{"formula": "TiWAl2Sn2", "sg": "Cc, no. 9", "xc": "PBEsol", "remark": "doubtful: the cell and its end members may not have kept one structure", "energy of mixing from TiWSn4 and TiWAl4 in the Fdd2 structure [meV/atom]": 22.61}
{"formula": "TiWAl3Sn", "sg": "Fdd2, no. 43", "xc": "PBEsol", "remark": "doubtful: the cell and its end members may not have kept one structure", "energy of mixing from TiWSn4 and TiWAl4 in the Fdd2 structure [meV/atom]": 40.69}